Simulation summary

According to r2SCAN, AlCu4Si in Amm2, orthorhombic has a magnetization M of 0.00 μB per atom. At the r2SCAN+rVV10 level, Cs2F4H2Sn in I4/mmm, tetragonal shows a magnetization M of 0.00 μB per atom. At the r2SCAN+rVV10 level, P3PaSr2 in Fddd, orthorhombic shows a magnetization M of 0.00 μB per atom. At the r2SCAN+U level, AlCrMoO6 in P42nm, tetragonal shows a magnetization M of 0.00 μB per atom. According to HSE06+D3, AgCuGaInTe4 in I-4, tetragonal has a magnetization M of 0.00 μB per atom. According to HSE06, O5Sn2Zn in Pmn21, orthorhombic has a magnetization M of 0.00 μB per atom. According to r2SCAN+U, CrF2 in Pnma, orthorhombic has a magnetization M of 1.33 μB per atom. At the r2SCANh level, Ba5Ta4O15 in P-3m1 shows a magnetization M of 0.00 μB per atom. According to r2SCAN, KNaHF in R3m has a magnetization M of 0.00 μB per atom. At the r2SCAN level, O9Sn3W2 in P-1, triclinic shows a magnetization M of 0.00 μB per atom. At the r2SCAN level, B4Co2Mn in Immm, orthorhombic shows a magnetization M of 0.00 μB per atom. At the r2SCAN level, Li4H in R-3m shows a magnetization M of 0.00 μB per atom. According to HSE06, Br2C3Li6 in P21/c, monoclinic has a magnetization M of 0.00 μB per atom. According to HSE06+D3, columbite O2Ti has a magnetization M of 0.00 μB per atom. At the r2SCAN level, Sc2SeTe3Tl2 in R-3m, rhombohedral shows a magnetization M of 0.00 μB per atom. According to r2SCAN, MgCu5Cd4 in P4/m has a magnetization M of 0.00 μB per atom.